Crystal & Space group & Case & Theory & Result \\
\hline
tetragonal TiZrNb$_{2}$Si$_{2}$ & I4mm & - & MACE-MPA-0 (machine-learned potential) & lowest zone-centre optic mode frequency (negative when imaginary) 121.9 1/cm \\
Al5P4Sb & Cm & - & HSE06 & lowest zone-centre optic mode frequency (negative when imaginary) 77.96 1/cm \\
In4Co4BiSb3 & P-43m & +1% uniaxial strain along [110] & PET-OMat-S (machine-learned potential) & lowest zone-centre optic mode frequency (negative when imaginary) 58.17 1/cm \\
tetragonal Ga$_{3}$N$_{2}$P & I$\bar{4}$m2 & - & LDA & lowest zone-centre optic mode frequency (negative when imaginary) 110.1 1/cm \\
orthorhombic MgCd$_{3}$S$_{2}$Te$_{2}$ & Fmm2 & - & r²SCAN & lowest zone-centre optic mode frequency (negative when imaginary) 47.09 1/cm; relative permittivity ε$_{r}$ (electronic contribution, averaged over directions) 5.955; directionally averaged long-wavelength refractive index 2.440 \\
hexagonal CaAuAs & P6$_{3}$mc & with the lattice vectors of CaAuSb & PET-OMAD-S (machine-learned potential) & lowest zone-centre optic mode frequency (negative when imaginary) 36.33 1/cm \\
monoclinic Sn$_{2}$Ge$_{2}$S$_{3}$Se & Cm & (001)-plane biaxial strain: +1% & PET-OMat-S (machine-learned potential) & lowest zone-centre optic mode frequency (negative when imaginary) 54.12 1/cm \\
Li2GaAlSe2S2 & C2 & - & PBEsol & lowest zone-centre optic mode frequency (negative when imaginary) 88.91 1/cm \\